First-principles data

[RPBE//rev-vdW-DF2] elementary step Mo(cyclo[CCHCHCHCH])(ads) → Mo(ads) + cyclo[CCHCHCHCH](ads) on the Mo(321) surface (remark: this method puts whole depositions too far uphill): reaction energy E_rxn, non-interacting separate adsorbates = -0.39 eV
[rev-vdW-DF2] reaction Ru(dmbd)(CO)3* + O* → Ru(CO)3* + CH3C(CH2)C(CH3)CH2O* on Ru(10-15), dmbd: 2,3-dimethylbutadiene (remark: this method puts whole depositions too far uphill): reaction energy E_rxn, non-interacting separate adsorbates = -0.41 eV